Calculated properties

Task: estimate the r2SCAN+rVV10 on r2SCAN geometries result for the recoil ejection of MoCl from the surface of (110) surface of molybdenum, initially bare, with 3.6 chlorine atoms added per square nanometer (kick along the outward normal to the group MoCl as a whole with ligands that it shared with its neighbours, which has 10 Mo-Mo and 2 Cl-Mo bonds to the surface and whose Mo lies 1.92 Å below the highest atom, 0.84 nm² cell at 0 K) (remark: the same calculation in r2SCAN missed its lab check on differences between elements' cohesive energies).
Answer: single-point removal energy of neutral MoCl with no geometry optimization 9.11 eV

Q: What does r2SCAN+rVV10 give for a surface Hf atom (bonded to 7 O; 1.5 Å below the adsorbate-free surface's top heavy atom) beside reacted Ta(NtBu)(NEt2)3 (turned into C16H40N4Ta (with H from the slab, on O)) on hydroxylated monoclinic HfO2(-111) surface (2.3 terminal OH/nm², 2.3 bridging OH/nm²) (coverage 0.57 per nm²) (remark: other products may be lower)?
A: The shortest Hf–O bond length is 2.02 Å and the longest Hf-O bond distance is 2.38 Å.

Task: estimate the ωB97X-D3(BJ) result for the gas-phase abstraction Pt(CH3)2(cod) + Br → Pt(CH2)(CH3)(cod) + HBr (cod: 1,5-cyclooctadiene).
Answer: Pt Hirshfeld charge (first product) 0.35 e, d(Br–H) of the new bond in the second product 1.42 Å, Br-H Mayer BO (bond formed, product 2) 0.99 and Hirshfeld charge of the bromine atom in the second product -0.10 e

Task: estimate the DFT-LDA result for a bilayer of H-WSTe (Te-W-S from the bottom) on H-WSTe (S-W-Te from the bottom) sliding from AbA BcB to AbA CaC stacking (sites lettered from the bottom, anions in capitals) (remark: the same calculation in r2SCAN+rVV10 missed its lab check).
Answer: domain wall width w_shear (FK model) 4.25 nm

Q: What does r2SCAN on HSE06 geometries give for the Be_Ga–Hf_Ga complex in beta-Ga2O3 (No. 12) (charge +1, spin 1/2, on the Ga site with 4 O at a mean 1.84 Å and the Ga site with 6 O at a mean 2.00 Å, about C1 symmetry, nucleus: Ga with 6 O at 1.92 to 2.11 Å, 2.11 Å from the atom with the most spin) (remark: the isotropic part lacks core polarization; in a test radical the isotropic part was over 25% off the all-electron value)?
A: The isotropic hf interaction constant a of ⁶⁹Ga is -46.7 MHz and the Ga-69 dipolar hyperfine constant A_dip (A∥ = A_iso + 2A_dip) is -1.12 MHz.

Task: estimate the ωB97M-V/SMD//B3LYP-D4 with 12 explicit outer waters result for the aqueous-phase complexation reaction TaO(OH)3(H2O)2 + C6H9N3O2 ⇌ TaO(C6H8N3O2)(OH)2 + 3 H2O (ligand, in any protonation state: L-histidinate) (remark: not checked against measurements, and ωB97M-V/SMD's mean absolute error on binding constants is 2.5 log units).
Answer: log K at 25 °C 0.4 and standard Gibbs free energy of reaction at 25 °C -2.1 kJ/mol

Q: What does GGA-PBEsol give for the band of the C-C stretch of CH3 bonded to C (one mode per cell) at the reacting site after the step O-MoCl4* + AlEt3 → O-MoEtCl3* + AlEt2Cl (earlier: MoCl5 binds at O-H and loses Cl as HCl) on α-cristobalite SiO2(101) with 4.9 single silanols per nm² (1.6 nm² cell) (remark: such values missed their lab check in r2SCAN+rVV10; another conformer than in r2SCAN+rVV10; the product may have lower forms)?
A: The harmonic frequency is 1000 cm⁻¹.

Task: estimate the HSE06 ΔSCF on r2SCAN geometries result for a Ga atom (neighbours O at 1.83, 1.85 and 1.86 Å; H at 1.59 Å; nearest metal Ga at 2.87 Å; 1.59 Å from the defect) at an O vacancy holding two H (charge +2; as one H on metal and a hydroxyl; the missing O was bonded to 2 Ga and 1 Zn; nearest metals Ga at 1.7 Å, Zn at 2.0 Å, Ga at 2.5 Å, Zn at 2.9 Å and Ga at 3.1 Å) in amorphous GaZnO_x (Ga/Zn = 2/1) (remark: not checked against measurements; a learned potential made the glass; includes a lasting rearrangement of the glass; without the cell's charged background, about 0.2 eV higher per unit of positive charge).
Answer: Ga 2p core-level shift (CLS) from the mean Ga binding energy in the pristine film -0.10 eV